Simulation summary

| formula | case | method | remark | result |
|---|---|---|---|---|
| the reaction Al(CH3CH(CH2)CH3)2Cl* → Al(CH3CH(CH2)CH3)Cl* + CH3CH(CH2)CH3* on Al/Ir-terminated IrAl(110) | - | harmonic transition-state theory on r2SCAN+rVV10//rev-vdW-DF2 | the same calculation in rev-vdW-DF2 missed its lab check on barriers; an adsorbate has partly split | log10 of the forward rate constant in s⁻¹ (200 °C) 6.2; log10 of the forward rate constant in s⁻¹ (300 °C) 7.3; log10 of the forward rate constant in s⁻¹ (400 °C) 8.2 |
| amorphous InGaZnO4 | O atom (bonded to 3 In and 1 Ga; 3.86 Å from the defect) at an O vacancy (charge +2; the missing O was bonded to 1 In and 3 Zn; nearest metals Zn at 2.0 Å, In at 2.2 Å, Zn at 2.4 Å, Zn at 2.7 Å and Zn at 3.3 Å) | r²SCAN | such values missed their lab check; a learned potential made the glass; includes a lasting rearrangement of the glass | quadrupole coupling C_Q of ¹⁷O 2.04 MHz; field-gradient asymmetry η 0.84 |